* a free-standing (111) film of 5 cation layers cut from polar orthorhombic (Pca21) Hf0.5Zr0.5O2, polar axis c, Hf and Zr in alternate planes, 1×2 cell, with 1 × (OH⁻ added on the positive face and H⁺ added on the negative face) per 91 Å² cell: one-shot HSE06 on r2SCAN+rVV10 orbitals and geometries (remark: not checked against measurements; sensitive to the arrangement of H) Δ(E_vac − E_VBM) relative to the bare film (bulk VBM, mean of the two faces) -0.33 eV